r2SCAN gives an O atom (bonded to 1 Ga and 2 Zn; 2.72 Å from the defect) at an O vacancy (charge 0; the missing O was bonded to 1 In, 1 Ga and 2 Zn; nearest metals Ga at 1.7 Å, Zn at 1.8 Å, Zn at 2.3 Å, In at 2.4 Å and Zn at 3.2 Å) in amorphous InGaZnO4 (remark: not checked against measurements; a learned potential made the glass; with the core hole its sign may differ) an O 1s XPS binding energy shift (initial-state approximation) referenced to the mean of all O sites in the defect-free film of -0.88 eV and an initial-state O 1s core-level binding energy shift relative to the same atom in the defect-free structure of -0.16 eV.